Crystal, Symmetry, Method, Result
Ge2Se3Sn, "P2_1/m, monoclinic", HSE06, computed smallest direct gap 0.509 eV
Ti3Nb3Ge4, Amm2, BEEF-vdW, volume 16.5 Å³ per atom